Computed values

a 4-atom In cluster on Si(111), with one H on each top Si atom, unreacted with the surface | rev-vdW-DF2 (remark: the same calculation in r2SCAN+rVV10 missed its lab check; a larger cell may hold a lower, longer shape; rests on an intact structure that is metastable against reacting with the surface) | energy of the heaped or upright form less the flat-lying form 0.34 eV
Rh_4 on O-terminated TiN(111), O filling every site of the next N layer, unreacted with the surface | PBEsol (remark: the same calculation in r2SCAN+rVV10 missed its lab check; rests on an intact structure that is metastable against reacting with the surface; its magnetic state differs between methods; an idealized termination) | energy of the heaped or upright form less the flat-lying form -0.37 eV